Calculated properties

We ran an optimally tuned hybrid (PBE-based) on CsReO4 (space group I41/a) and found that its tuned percentage of short-range HF exchange is 28.8 % and its quadratic spread of the Wannier function used to tune the functional is 3.19 Å². When MgSbF₅ (space group P2₁/c, #14) is calculated with an optimally tuned hybrid (PBE-based), the tuned percentage of short-range HF exchange is 47.1 % and the quadratic spread of the Wannier function used to tune the functional is 4.59 Å². We ran an optimally tuned hybrid (PBE-based) on Ca₃GeN₃ (space group R3̄, #148) and found that its tuned percentage of short-range HF exchange is 16.4 % and its quadratic spread of the Wannier function used to tune the functional is 1.99 Å². We ran an optimally tuned hybrid (PBE-based) on stannite Cu₂ZnSiTe₄ (space group I4̄2m, #121) and found that its tuned percentage of short-range HF exchange is 30.7 % and its quadratic spread of the Wannier function used to tune the functional is 3.21 Å². We ran an optimally tuned hybrid (PBE-based) on calcite LuBO₃ and found that its tuned percentage of short-range HF exchange is 33.7 % and its quadratic spread of the Wannier function used to tune the functional is 0.93 Å². When HgZn3Te4 (space group Pmn21) is calculated with an optimally tuned hybrid (PBE-based), the tuned percentage of short-range HF exchange is 29.8 % and the quadratic spread of the Wannier function used to tune the functional is 4.15 Å². When MgZn2P2 (space group P-3m1) is calculated with an optimally tuned hybrid (PBE-based), the tuned percentage of short-range HF exchange is 21.6 % and the quadratic spread of the Wannier function used to tune the functional is 3.72 Å². We ran an optimally tuned hybrid (PBE-based) on Pb(SeH)I (space group P6₃mc, #186) and found that its tuned percentage of short-range HF exchange is 36.3 % and its quadratic spread of the Wannier function used to tune the functional is 3.81 Å². When AsSe2 (space group C2) is calculated with an optimally tuned hybrid (PBE-based), the tuned percentage of short-range HF exchange is 28.8 % and the quadratic spread of the Wannier function used to tune the functional is 2.38 Å². When gallium aluminum oxide (Ga₂Al₄O₉) (space group C2/m, #12) is calculated with an optimally tuned hybrid (PBE-based), the tuned percentage of short-range HF exchange is 32.5 % and the quadratic spread of the Wannier function used to tune the functional is 0.90 Å². We ran an optimally tuned hybrid (PBE-based) on roquesite (CuInS₂) and found that its tuned percentage of short-range HF exchange is 24.7 % and its quadratic spread of the Wannier function used to tune the functional is 3.83 Å². When As₂Te₂Se (space group R3̄m, #166) is calculated with an optimally tuned hybrid (PBE-based), the tuned percentage of short-range HF exchange is 16.3 % and the quadratic spread of the Wannier function used to tune the functional is 4.74 Å². When Sr3Al2As4 (space group C2/c) is calculated with an optimally tuned hybrid (PBE-based), the tuned percentage of short-range HF exchange is 28.3 % and the quadratic spread of the Wannier function used to tune the functional is 3.44 Å². We ran an optimally tuned hybrid (PBE-based) on Ca4ZrN4 (space group P-1) and found that its tuned percentage of short-range HF exchange is 13.8 % and its quadratic spread of the Wannier function used to tune the functional is 2.12 Å². We ran an optimally tuned hybrid (PBE-based) on Cs₂GeTe₄ (space group Pnma, #62) and found that its tuned percentage of short-range HF exchange is 37.3 % and its quadratic spread of the Wannier function used to tune the functional is 3.40 Å². We ran an optimally tuned hybrid (PBE-based) on La2Zr2O7 (space group Fd-3m) and found that its tuned percentage of short-range HF exchange is 24.9 % and its quadratic spread of the Wannier function used to tune the functional is 1.34 Å². When LaCO (space group C2/m) is calculated with an optimally tuned hybrid (PBE-based), the tuned percentage of short-range HF exchange is 31.1 % and the quadratic spread of the Wannier function used to tune the functional is 2.41 Å². When Be₄Te₃Se (space group P4̄m2, #115) is calculated with an optimally tuned hybrid (PBE-based), the tuned percentage of short-range HF exchange is 37.4 % and the quadratic spread of the Wannier function used to tune the functional is 2.88 Å². When calcium zinc nitride (Ca₂ZnN₂) (space group I4/mmm, #139) is calculated with an optimally tuned hybrid (PBE-based), the tuned percentage of short-range HF exchange is 16.9 % and the quadratic spread of the Wannier function used to tune the functional is 2.02 Å². We ran an optimally tuned hybrid (PBE-based) on lanthanum gallium nitride (La₂GaN₃) (space group C2/c, #15) and found that its tuned percentage of short-range HF exchange is 14.8 % and its quadratic spread of the Wannier function used to tune the functional is 2.71 Å². When rubidium thorium molybdenum oxide (Rb₂ThMo₃O₁₂) (space group C2/c, #15) is calculated with an optimally tuned hybrid (PBE-based), the tuned percentage of short-range HF exchange is 24.3 % and the quadratic spread of the Wannier function used to tune the functional is 1.15 Å². We ran an optimally tuned hybrid (PBE-based) on copper zinc tin sulfide (Cu₂ZnSnS₄) (space group I4̄2m, #121) and found that its tuned percentage of short-range HF exchange is 25.7 % and its quadratic spread of the Wannier function used to tune the functional is 0.78 Å². We ran an optimally tuned hybrid (PBE-based) on orthorhombic Cd₂SnO₄ and found that its tuned percentage of short-range HF exchange is 20.9 % and its quadratic spread of the Wannier function used to tune the functional is 1.99 Å². We ran an optimally tuned hybrid (PBE-based) on AgGaTeSe (space group I2₁2₁2₁, #24) and found that its tuned percentage of short-range HF exchange is 31.1 % and its quadratic spread of the Wannier function used to tune the functional is 3.10 Å². When sodium cadmium chloride (Na₆CdCl₈) (space group Fm3̄m, #225) is calculated with an optimally tuned hybrid (PBE-based), the tuned percentage of short-range HF exchange is 46.9 % and the quadratic spread of the Wannier function used to tune the functional is 4.14 Å². When barium zinc oxide (BaZnO₂) (space group P3₁21, #152) is calculated with an optimally tuned hybrid (PBE-based), the tuned percentage of short-range HF exchange is 24.3 % and the quadratic spread of the Wannier function used to tune the functional is 1.55 Å². We ran an optimally tuned hybrid (PBE-based) on gold tantalum oxide (Au₂Ta₄O₁₁) (space group Cc, #9) and found that its tuned percentage of short-range HF exchange is 38.2 % and its quadratic spread of the Wannier function used to tune the functional is 1.06 Å². When mercury zinc oxide (HgZnO₂) (space group R3̄m, #166) is calculated with an optimally tuned hybrid (PBE-based), the tuned percentage of short-range HF exchange is 20.3 % and the quadratic spread of the Wannier function used to tune the functional is 1.04 Å². When AgSbS₁₆F₆ (space group C2/c, #15) is calculated with an optimally tuned hybrid (PBE-based), the tuned percentage of short-range HF exchange is 39.4 % and the quadratic spread of the Wannier function used to tune the functional is 6.68 Å². When rhombohedral BiAlO₃ is calculated with an optimally tuned hybrid (PBE-based), the tuned percentage of short-range HF exchange is 23.6 % and the quadratic spread of the Wannier function used to tune the functional is 1.65 Å². We ran an optimally tuned hybrid (PBE-based) on ZrGe₂O₆ (space group P3̄1m, #162) and found that its tuned percentage of short-range HF exchange is 26.1 % and its quadratic spread of the Wannier function used to tune the functional is 0.92 Å². When PtSnS (space group P213) is calculated with an optimally tuned hybrid (PBE-based), the tuned percentage of short-range HF exchange is 16.5 % and the quadratic spread of the Wannier function used to tune the functional is 5.45 Å².